Compound; Case; Functional; Remark; Electronic DOS in a window of about ±0.4 eV centered on the Fermi energy [states/eV per atom]
MgCu2-type ZrV2; Ta-on-Zr substitution (Ta_Zr), 1 in 8; PBE; doubtful; 1.696